Calculated properties

Within r²SCAN+rVV10, the reaction Si-Si + H2O → Si-OH + H-Si of one molecule with one Si-Si bond in amorphous SiC:H dielectric whose H atomic fraction is 42% (represented by Si<sub>40</sub>C<sub>44</sub>H<sub>60</sub>) (at one 2.39 Å bond picked for a low transition state, with the attacked Si bonded to 2 C and 2 Si, and the leaving Si to 1 H, 2 C and 1 Si at angles of 98°, 116° and 116° to the bond, at the transition state) (remark: the glass is a bond-switching model) is found to have a QTAIM charge of the attacked Si center of 2.01 e, a net Bader charge on the departing Si of 1.68 e, a Bader charge on the O atom of the molecule of -1.38 e and a QTAIM charge of the transferred H atom of 0.51 e.

An F atom (in F5Mo; bonded to Mo; one of 2 alike) of the adsorbed product of the step MoF6 → MoF5* + F* on bare monoclinic-phase HfO<sub>2</sub> (-111) substrate (coverage 0.76 × 10¹⁴ cm⁻²) was studied in r²SCAN+rVV10 (remark: the product may have lower forms), where its internuclear distance of the fluorine-molybdenum bond equals 1.85 Å and its height above the topmost non-hydrogen atom of the adsorbate-free surface equals 2.8 Å.

Within CCSD(T)//ωB97X-D3(BJ), gaseous AsHEt (name: ethylhydridoarsenic) is found to have an adiabatic ionisation energy of 7.97 eV.

the gas-phase dissociation Ni(EtCp)(OH)⁻ → Ni(EtCp) + OH⁻ was studied in ωB97M-V//ωB97X-D3(BJ) (remark: not checked against measurements; the double hybrid and the other functionals disagree), where its dissociation energy at 0 K equals 3.37 eV.

The reaction [C6H17N2Si]* + Mo(PhEt)2 → [C6H17N2Si]Mo(PhEt)* + PhEt (Mo(PhEt)2 = bis(ethylbenzene)molybdenum) at a full inhibitor layer of bis(dimethylamino)dimethylsilane (bound by SiMe2(NMe2)2 → SiC6H17N2* + ½ H2; 2.0 per nm²) on bare Mo(110) surface (in-plane cell area 1.54 nm², pressure of the gas 10 Pa) was studied in transition-state theory on r²SCAN+rVV10 (remark: not checked against measurements; an unconfirmed saddle; with estimated vibrations), where its log10 A (s⁻¹), reaction from the adsorbed state, 250 °C equals 12.5 and its common logarithm of the forward reaction rate coefficient (per second, from the adsorbed state) at 250 °C equals -9.0.

Within r2SCAN meta-GGA, the Li<sub>Ga</sub>–Li<sub>i</sub> pair in wurtzite GaN (charge state -1, Cs symmetry) (remark: further local modes may be missing) is found to have a 2nd-shortest Li-N bond distance at the defect site of 1.901 Å, a minimum Li-N bond distance at the defect site of 1.846 Å and a net spin magnetic moment of 0 μB.

the gas-phase dissociative electron attachment e⁻ + MoOCl(OH) → MoOCl⁻ + OH was studied in r²SCAN-D4//ωB97X-D3(BJ) (remark: not checked against measurements; a ground state's spin is unsure), where its thermodynamic threshold energy at 0 K equals 3.26 eV.

B substituting for Si at the Σ9 (221)[1-10] symmetric tilt grain boundary in fluorite CoSi2 (one segregated atom for every 1.27 nm² of boundary) was studied in RPBE (remark: not checked against measurements), where its solute segregation energy to the energetically preferred site from a substitutional site in bulk CoSi<sub>2</sub> (negative if bound) equals -1.03 eV.

Within transition-state theory on rev-vdW-DF2//r²SCAN+rVV10, RuO4 adsorbed on a full inhibitor layer of pyrrole (bound by pyrrole → C4H4N* + ½ H2; 4.0 per nm²), less one molecule per cell, on bare Cu(111) surface (in-plane cell area 1.48 nm², pressure of the gas 10 Pa) (remark: not checked against measurements; with estimated vibrations) is found to have a common logarithm of the fraction of sites occupied by the intact molecule at equilibrium at 250 °C, disregarding reactions of 0.0.

The P<sub>Ge</sub>–O<sub>i</sub> pair in zinc-blende GeSi (ordered phase of the alloy, minimum-energy defect configuration at each q) was studied in HSE06 hybrid DFT (remark: not checked against measurements), where its ΔE^f (q = -1, E<sub>F</sub> = E<sub>v</sub>, hydrostatic, ΔV/V<sub>0</sub> = -1.5%) equals -8 meV, its ΔE^f (q = -1, E<sub>F</sub> = E<sub>v</sub>, hydrostatic, ΔV/V<sub>0</sub> = +1.5%) equals 5 meV, its formation energy relative to the unstrained crystal at -2% biaxial strain in the (001) plane, most stable orientation, defect charge -1, Fermi energy at the valence band edge equals -199 meV, its formation energy at -1% strain under [110] uniaxial stress relative to the unstrained crystal, charge state -1, energetically most favourable orientation, Fermi level at the valence band maximum equals -110 meV and its formation energy at +1% strain under [110] uniaxial stress relative to the unstrained crystal, charge state -1, energetically most favourable orientation, Fermi level at the valence band maximum equals -53 meV.

N on O's site in amorphous In-Zn oxide (In:Zn = 1:2) (at an O site originally bonded to Zn at 1.93 Å, Zn at 2.07 Å, Zn at 2.07 Å, Zn at 2.15 Å, Zn at 2.16 Å) was studied in r2SCAN meta-GGA (remark: a learned potential made the glass; not checked against measurements, and a related check on crystals missed; a single hole may be bound too weakly; one site in one model), where its effective U parameter (correlation energy) equals 0.27 eV.

Within r2SCAN meta-GGA, an interstitial Mg atom in sp²-bonded a-BN (charge state +2, ground-state site in each structural model, averaged over models) (remark: the glass is a bond-switching model) is found to have an atoms-in-molecules (AIM) charge on Mg of 1.74 e and a net magnetic moment (spin) of 0 μB.

Within PW6B95-D3(BJ)//ωB97X-D3(BJ), the gas-phase adduct of RhCl3 with SiH4 preceding oxidative addition to form RhH(SiH3)Cl3 (singlet state) (remark: not checked against measurements; a ground state's spin is unsure) is found to have a H − H(separated reactants) at 298 K of -52.2 kJ mol⁻¹.

an isolated pair of neutral Zn and Lu atoms (lowest electronic state found, the interaction energy over the bare nuclei's repulsion) was studied in scalar-relativistic r²SCAN (remark: not checked against measurements), where its V(r)/[Z₁Z₂e²/(4πε₀r)] at a separation of 0.8 Å equals 0.0109, its V(r)/[Z₁Z₂e²/(4πε₀r)] at a separation of 0.9 Å equals 0.00730, its V(r)/[Z₁Z₂e²/(4πε₀r)] at a separation of 1 Å equals 0.00501, its V(r)/[Z₁Z₂e²/(4πε₀r)] at a separation of 1.1 Å equals 0.00348, its V(r)/[Z₁Z₂e²/(4πε₀r)] at a separation of 1.2 Å equals 0.00243 and its V(r)/[Z₁Z₂e²/(4πε₀r)] at a separation of 1.3 Å equals 0.00170.

a shorted W(110)/t-HfO<sub>2</sub>(100) (P42/nmc)/W(110) capacitor (8 cation planes thick, clamped to the polar phase's lattice, pseudocubic indices, fourfold axis in the plane along the polar phase's long axis, bcc W strained to fit the film, abrupt single-domain model) was studied in PBEsol with a finer k-mesh on r²SCAN+rVV10 geometries (remark: not checked against measurements), where its total energy of the capacitor minus that of its polar-film counterpart equals 80 meV per formula unit.

HCl on α-quartz SiO<sub>2</sub>(0001) with 9.7 F per nm² (molecular adsorption, coverage 0.70 nm⁻²) was studied in CCSD(T)-corrected RPA+rSE//r²SCAN+rVV10 (remark: not checked against measurements), where its ΔE<sub>ads</sub> (negative means binding) equals -0.17 eV.